Calculated properties

Within r2SCAN meta-GGA, Y2AuIn (space group Amm2, no. 38) is found to have a 5p orbital population per In atom (occupied states) of 2.7 and an occupied In 5p band center relative to the Fermi level of -1.85 eV. Cu4O(PO4)2 (space group P-1, no. 2) was studied in r2SCAN+U, where its 3d orbital population per Cu atom (occupied states) equals 9.2, its normalized first moment of the occupied Cu 3d projected density of states about the VBM equals -3.19 eV, its 3p orbital population per P atom (occupied states) equals 1.0, its normalized first moment of the occupied P 3p projected density of states about the VBM equals -5.56 eV, its 2p orbital population per O atom (occupied states) equals 5.1 and its normalized first moment of the occupied O 2p projected density of states about the VBM equals -3.32 eV. Within r2SCAN meta-GGA, SrCaGe3 (space group Cmcm) is found to have a 4s orbital population per Ge atom (occupied states) of 1.6, an occupied Ge 4s band center relative to the Fermi level of -8.41 eV, a 4p orbital population per Ge atom (occupied states) of 3.3 and an occupied Ge 4p band center relative to the Fermi level of -2.63 eV. Within r2SCAN+U, Cs2V2O5 (space group C2/m, no. 12) is found to have a 5p orbital population per Cs atom (occupied states) of 5.9, a normalized first moment of the occupied Cs 5p projected density of states about the VBM of -8.89 eV, a 3d orbital population per V atom (occupied states) of 3.0, a normalized first moment of the occupied V 3d projected density of states about the VBM of -3.64 eV, a 2p orbital population per O atom (occupied states) of 5.0 and a normalized first moment of the occupied O 2p projected density of states about the VBM of -3.96 eV. Ni9InGe2 (space group P4/mmm) was studied in r2SCAN meta-GGA, where its 3d orbital population per Ni atom (occupied states) equals 8.9, its occupied Ni 3d band center relative to the Fermi level equals -1.89 eV, its 5s orbital population per In atom (occupied states) equals 1.3, its occupied In 5s band center relative to the Fermi level equals -6.68 eV, its 5p orbital population per In atom (occupied states) equals 2.4 and its occupied In 5p band center relative to the Fermi level equals -4.11 eV. potassium metaarsenite (space group Pbcm, no. 57) was studied in r2SCAN meta-GGA, where its 3p orbital population per K atom (occupied states) equals 6.0, its normalized first moment of the occupied K 3p projected density of states about the VBM equals -11.75 eV, its 4s orbital population per As atom (occupied states) equals 1.3, its normalized first moment of the occupied As 4s projected density of states about the VBM equals -6.81 eV, its 4p orbital population per As atom (occupied states) equals 1.8 and its normalized first moment of the occupied As 4p projected density of states about the VBM equals -3.41 eV. Sc2Mg2CuAuZn2 (space group P-4m2, no. 115) was studied in r2SCAN meta-GGA, where its 3d orbital population per Sc atom (occupied states) equals 2.3, its occupied Sc 3d band center relative to the Fermi level equals -1.71 eV, its 3d orbital population per Cu atom (occupied states) equals 9.8, its occupied Cu 3d band center relative to the Fermi level equals -3.05 eV, its 5d orbital population per Au atom (occupied states) equals 9.7 and its occupied Au 5d band center relative to the Fermi level equals -5.16 eV. NiAs-type manganese monoselenide was studied in r2SCAN meta-GGA, where its 3d orbital population per Mn atom (occupied states) equals 5.4, its normalized first moment of the occupied Mn 3d projected density of states about the VBM equals -3.21 eV, its 4p orbital population per Se atom (occupied states) equals 5.0 and its normalized first moment of the occupied Se 4p projected density of states about the VBM equals -3.42 eV. Within r2SCAN meta-GGA, BiScWO6 (space group P-31c) is found to have a 5d orbital population per W atom (occupied states) of 3.0, a normalized first moment of the occupied W 5d projected density of states about the VBM of -5.33 eV, a 2p orbital population per O atom (occupied states) of 4.9 and a normalized first moment of the occupied O 2p projected density of states about the VBM of -3.40 eV. Within r2SCAN+rVV10, Cs2MgU2Te6 (space group C2/m) is found to have a 5p orbital population per Cs atom (occupied states) of 6.0, an occupied Cs 5p band center relative to the Fermi level of -9.19 eV, a 6d orbital population per U atom (occupied states) of 2.4, a 5f orbital population per U atom (occupied states) of 2.9, an occupied U 5f band center relative to the Fermi level of -0.82 eV and a 5s orbital population per Te atom (occupied states) of 1.7. Within r2SCAN meta-GGA, HfTi5Zn6 (space group Immm) is found to have a 5d orbital population per Hf atom (occupied states) of 3.8, an occupied Hf 5d band center relative to the Fermi level of -1.98 eV, a 3d orbital population per Ti atom (occupied states) of 3.2, an occupied Ti 3d band center relative to the Fermi level of -1.40 eV, a 3d orbital population per Zn atom (occupied states) of 9.9 and an occupied Zn 3d band center relative to the Fermi level of -7.36 eV. Within r2SCAN+U, MnSiO3 (space group P21/c) is found to have a 3d orbital population per Mn atom (occupied states) of 5.2, a normalized first moment of the occupied Mn 3d projected density of states about the VBM of -2.45 eV, a 3p orbital population per Si atom (occupied states) of 0.9, a normalized first moment of the occupied Si 3p projected density of states about the VBM of -6.05 eV, a 2p orbital population per O atom (occupied states) of 5.2 and a normalized first moment of the occupied O 2p projected density of states about the VBM of -4.36 eV. Within r2SCAN+rVV10, Cu3ReCl2F6 (space group C2/m, no. 12) is found to have a 3d orbital population per Cu atom (occupied states) of 9.6, an occupied Cu 3d band center relative to the Fermi level of -1.38 eV, a 5d orbital population per Re atom (occupied states) of 4.3, an occupied Re 5d band center relative to the Fermi level of -4.35 eV, a 3p orbital population per Cl atom (occupied states) of 5.5 and an occupied Cl 3p band center relative to the Fermi level of -4.29 eV. GdPoCl (space group P4/nmm, no. 129) was studied in r2SCAN+rVV10, where its 5d orbital population per Gd atom (occupied states) equals 1.7, its 4f orbital population per Gd atom (occupied states) equals 7.1, its normalized first moment of the occupied Gd 4f projected density of states about the VBM equals -5.98 eV, its 6p orbital population per Po atom (occupied states) equals 4.5, its normalized first moment of the occupied Po 6p projected density of states about the VBM equals -2.08 eV and its 3p orbital population per Cl atom (occupied states) equals 5.4. Within r2SCAN meta-GGA, SrMgBe2H8 (space group P-3, no. 147) is found to have a 1s orbital population per H atom (occupied states) of 1.3 and a normalized first moment of the occupied H 1s projected density of states about the VBM of -1.99 eV. Within r2SCAN+U, CrGeRuO6 (space group P42nm, no. 102) is found to have a 4d orbital population per Ru atom (occupied states) of 5.6, a normalized first moment of the occupied Ru 4d projected density of states about the VBM of -4.39 eV, a 2p orbital population per O atom (occupied states) of 4.9 and a normalized first moment of the occupied O 2p projected density of states about the VBM of -3.89 eV.